DFT results

## w-AlN
PBE+D3(BJ) results
theoretical widest gap near the Fermi level: 4.288 eV
theoretical gap between filled and empty levels: 4.288 eV
lab value: band gap 6.2 eV (wurtzite, 300 K, direct)

## AlSe [P$\bar{6}$m2], phosphorus substituting for selenium (site 2 of 2), on 1 of 16 sublattice sites
MACE-MPA-0+D3(BJ) (machine-learned potential) results
substitution energy: 1.26 eV

## NiCoSi$_{4}$ [P4/mmm], (101) slab, 6.2 Å thick layer
DFT (LDA) results
remark: doubtful
density of states within about 0.2 eV of the Fermi level: 0.221 states/eV per atom

## Cd$_{5}$S$_{3}$Se$_{2}$ [R3m]
DFT-PBEsol results
volume: 26.1 Å³/atom

## Si$_{2}$CGe [Pmn2$_{1}$], gallium substituting for silicon (4-fold site), on 1 of 16 sublattice sites
DFT-PBEsol results
substitution energy: -0.45 eV

## Hf$_{4}$S$_{3}$Te$_{5}$, atomically thin sheet
DFT-r2SCAN results
work function: 4.85 eV

## AlGaN$_{2}$ [Pmn2$_{1}$], (100) slab, 4.8 Å thick layer
HSE06@PBE results
ionization energy: 6.34 eV

## ScBS3 [I-4m2], (100) surface, 6.8 Å film
DFT-PBE results
ionization energy: 6.09 eV